Computed values

1. CuRuTaO6 (Pc): r2SCAN average copper spin moment with its induced spin polarisation included 1.02 μB, average ruthenium spin moment with its induced spin polarisation included 2.62 μB
2. TcCdO4I (No. 12): r2SCAN mh* along b 1.4 m0, hole effective mass along the a axis 5.2 m0